Q: What does G0W0@r2SCAN (with r2SCAN's spin-orbit coupling added) give for BiB₃O₆ (bismuth triborate) in P1̄?
A: The theoretical least direct gap by G0W0 with spin-orbit coupling is 6.30 eV and the theoretical excess of the least direct gap over the band gap by G0W0 with spin-orbit coupling is 0.06 eV.

Task: estimate the G0W0@r2SCAN (with r2SCAN's spin-orbit coupling added) result for MoNaRbO₄ in I4̄.
Answer: theoretical least direct gap by G0W0 with spin-orbit coupling 7.87 eV and theoretical excess of the least direct gap over the band gap by G0W0 with spin-orbit coupling 0.11 eV

Q: What does G0W0@r2SCAN give for ScKO₂ in R3̄m?
A: The theoretical least direct gap by G0W0 with spin-orbit coupling is 6.87 eV and the theoretical excess of the least direct gap over the band gap by G0W0 with spin-orbit coupling is 0.56 eV.

Task: estimate the G0W0@r2SCAN (with r2SCAN's spin-orbit coupling added) result for Ca₄BaTe₅ in R3̄m.
Answer: theoretical least direct gap by G0W0 with spin-orbit coupling 3.61 eV and theoretical excess of the least direct gap over the band gap by G0W0 with spin-orbit coupling 0.96 eV